First-principles data

Sr6HfO8 (space group Fm-3m) / r²SCAN / density 5.31 g/cm³ / decomposition energy (negative if stable) 24 meV atom⁻¹ / cohesive energy (E<sub>coh</sub>) 5.83 eV per atom
CaLaMgSbO6 (space group Pc) / r²SCAN / density 5.68 g/cm³ / cohesive energy (E<sub>coh</sub>) 5.60 eV per atom
CaMgTe2 (space group R-3m) / r2SCAN+rVV10 / density 4.59 g/cm³ / decomposition energy (negative if stable) 34 meV atom⁻¹ / cohesive energy (E<sub>coh</sub>) 3.70 eV per atom
orthorhombic PmAlO<sub>3</sub> (space group #62) / BEEF-vdW / density 6.72 g/cm³
rhombohedral La<sub>3</sub>AsSe<sub>3</sub> (space group #161) / r2SCAN+rVV10 / density 6.47 g/cm³ / decomposition energy (negative if stable) -25 meV atom⁻¹ / cohesive energy (E<sub>coh</sub>) 5.64 eV per atom
rhombohedral KGd<sub>2</sub>H<sub>2</sub>S<sub>2</sub> (space group #166) / r²SCAN / density 4.92 g/cm³ / decomposition energy (negative if stable) 30 meV atom⁻¹ / cohesive energy (E<sub>coh</sub>) 4.30 eV per atom / density of states at the Fermi energy 0.12 per eV per atom
orthorhombic Pb<sub>2</sub>HfO<sub>6</sub> (space group #60) / r2SCAN+rVV10 / density 9.73 g/cm³ / decomposition energy (negative if stable) 22 meV atom⁻¹ / cohesive energy (E<sub>coh</sub>) 5.28 eV per atom
AlMo3Si2ON8H3 (space group Cm) / r2SCAN+D4 / density 4.84 g/cm³ / decomposition energy (negative if stable) 20 meV atom⁻¹
monoclinic BaLa<sub>2</sub>ZnSe<sub>5</sub> (space group #14) / r2SCAN+rVV10 / density 5.64 g/cm³ / decomposition energy (negative if stable) 63 meV atom⁻¹ / cohesive energy (E<sub>coh</sub>) 4.85 eV per atom
orthorhombic Mo<sub>5</sub>InB<sub>5</sub> (space group #65) / r²SCAN / density 8.45 g/cm³ / decomposition energy (negative if stable) 27 meV atom⁻¹ / cohesive energy (E<sub>coh</sub>) 6.04 eV per atom / density of states at the Fermi energy 0.37 per eV per atom
ZnWN2 (space group P63/mmc) / r²SCAN / density 11.57 g/cm³ / decomposition energy (negative if stable) 41 meV atom⁻¹ / cohesive energy (E<sub>coh</sub>) 5.15 eV per atom
rhombohedral Ca<sub>3</sub>(PO<sub>4</sub>)<sub>2</sub> (space group #148) / r²SCAN / density 3.48 g/cm³ / decomposition energy (negative if stable) 15 meV atom⁻¹ / cohesive energy (E<sub>coh</sub>) 5.87 eV per atom [lab value: Ca3(PO4)2 (phase not stated): cohesive energy 7278 kJ/mol (298 K, enthalpy of atomisation at 298.15 K); Ca3(PO4)2 (β, R3c): density 3.14 g/cm³]
triclinic Ag<sub>4</sub>Zn<sub>7</sub>Al<sub>4</sub>SnTe<sub>16</sub> (space group #1), treated as non-magnetic / HSEsol / density 5.57 g/cm³
ZrSnO3 (space group P21/c) / r²SCAN / density 5.37 g/cm³ / decomposition energy (negative if stable) 62 meV atom⁻¹ / cohesive energy (E<sub>coh</sub>) 6.24 eV per atom
hexagonal W<sub>3</sub>Sb<sub>2</sub>O<sub>12</sub> (space group #173) / r2SCAN+U+rVV10 / density 5.86 g/cm³
hexagonal Th<sub>7</sub>Co<sub>4</sub>Si<sub>9</sub> (space group #174) / r²SCAN / density 8.61 g/cm³ / decomposition energy (negative if stable) 38 meV atom⁻¹ / cohesive energy (E<sub>coh</sub>) 5.84 eV per atom / density of states at the Fermi energy 0.60 per eV per atom
rhombohedral TlScInO<sub>2</sub> (space group #166) / r²SCAN / density 7.35 g/cm³ / decomposition energy (negative if stable) 105 meV atom⁻¹ / cohesive energy (E<sub>coh</sub>) 4.97 eV per atom / density of states at the Fermi energy 0.17 per eV per atom
monoclinic SrYO (space group #12) / r2SCAN+rVV10 / density 3.29 g/cm³ / decomposition energy (negative if stable) 77 meV atom⁻¹ / cohesive energy (E<sub>coh</sub>) 5.15 eV per atom / density of states at the Fermi energy 0.68 per eV per atom
rhombohedral Mg<sub>4</sub>Zn<sub>4</sub>As<sub>2</sub>Te<sub>3</sub>Se<sub>2</sub> (space group #160) / r2SCAN+rVV10 / density 5.13 g/cm³ / decomposition energy (negative if stable) 94 meV atom⁻¹ / cohesive energy (E<sub>coh</sub>) 2.92 eV per atom
Sc4Si3 (space group I-43d) / r²SCAN / density 3.20 g/cm³ / decomposition energy (negative if stable) 63 meV atom⁻¹ / cohesive energy (E<sub>coh</sub>) 5.07 eV per atom / density of states at the Fermi energy 0.13 per eV per atom
monoclinic TcP<sub>2</sub>O<sub>6</sub> (space group #15) / r²SCAN / density 3.65 g/cm³ / decomposition energy (negative if stable) 103 meV atom⁻¹ / cohesive energy (E<sub>coh</sub>) 5.30 eV per atom
CaThN2 (space group R-3m) / r²SCAN / density 7.40 g/cm³ / decomposition energy (negative if stable) 14 meV atom⁻¹ / cohesive energy (E<sub>coh</sub>) 6.03 eV per atom
tetragonal Rb<sub>2</sub>CdO<sub>2</sub> (space group #139) / r²SCAN / density 4.31 g/cm³ / decomposition energy (negative if stable) 48 meV atom⁻¹ / cohesive energy (E<sub>coh</sub>) 2.85 eV per atom
Sc2Be24C9N6 (space group P-31m) / r²SCAN / density 2.76 g/cm³ / decomposition energy (negative if stable) 47 meV atom⁻¹ / cohesive energy (E<sub>coh</sub>) 5.43 eV per atom
rhombohedral Ga<sub>5</sub>Al<sub>3</sub>GeO<sub>14</sub> (space group #146) / r²SCAN / density 5.25 g/cm³ / decomposition energy (negative if stable) 50 meV atom⁻¹ / cohesive energy (E<sub>coh</sub>) 5.39 eV per atom
orthorhombic AuAl<sub>3</sub> (space group #63), treated as non-magnetic / r²SCAN / density 6.48 g/cm³ / cohesive energy (E<sub>coh</sub>) 3.80 eV per atom / density of states at the Fermi energy 0.317 per eV per atom
tetragonal CsMgTeF (space group #111) / r2SCAN+rVV10 / density 3.85 g/cm³ / decomposition energy (negative if stable) 228 meV atom⁻¹ / cohesive energy (E<sub>coh</sub>) 3.53 eV per atom
cubic double perovskite Ba<sub>2</sub>ScTaO<sub>6</sub> / r²SCAN / density 7.09 g/cm³ / decomposition energy (negative if stable) -103 meV atom⁻¹ / cohesive energy (E<sub>coh</sub>) 6.81 eV per atom
R-Nb2O5 (space group C2/m) / r2SCAN+rVV10 / density 4.53 g/cm³ / decomposition energy (negative if stable) 29 meV atom⁻¹ / cohesive energy (E<sub>coh</sub>) 6.87 eV per atom [lab value: Nb2O5 (phase not stated): density 4.47 g/cm³ (theoretical (fully dense)), cohesive energy 6.85 eV per atom (atomization enthalpy at 298 K, from measured heats, thermochemical cycle)]
PdTi4Te8 (space group P-3m1) / r²SCAN / density 6.43 g/cm³ / cohesive energy (E<sub>coh</sub>) 3.92 eV per atom / density of states at the Fermi energy 0.412 per eV per atom
tetragonal CaGd<sub>3</sub>Tb<sub>4</sub>N<sub>8</sub> (space group #139) / r²SCAN / density 8.66 g/cm³ / decomposition energy (negative if stable) 33 meV atom⁻¹ / density of states at the Fermi energy 0.28 per eV per atom
tetragonal Al<sub>4</sub>BiSb<sub>3</sub> (space group #121) / r2SCAN+rVV10 / density 4.75 g/cm³ / decomposition energy (negative if stable) 8 meV atom⁻¹ / cohesive energy (E<sub>coh</sub>) 3.41 eV per atom